{"formula": "MnP-type palladium monosilicide", "case": "neutral V_Si center, 32-atom cell, Si-rich growth conditions", "xc": "r2SCAN", "defect formation energy [eV]": 0.65}
{"formula": "Na₃GdBr₆", "sg": "R3, no. 146", "case": "neutral V_Na center (site 2 of 3), 30 atoms per supercell, pure elements as reference", "xc": "MACE-MPA-0 (machine-learned potential)", "defect formation energy [eV]": 2.83}
{"formula": "AgCd", "sg": "Pm-3m, no. 221", "case": "neutral V_Cd center, 32-atom cell, Ag-rich growth conditions", "xc": "LDA", "remark": "doubtful: it includes the strain energy of another functional's geometry", "defect formation energy [eV]": 1.40}
{"formula": "ZnAl₆SiN₈", "sg": "Pm, no. 6", "case": "neutral Zn_N center (site 5 of 6), 32 atoms per supercell, pure elements as reference", "xc": "r2SCAN", "remark": "doubtful: it includes the strain energy of another functional's geometry", "defect formation energy [eV]": 9.93}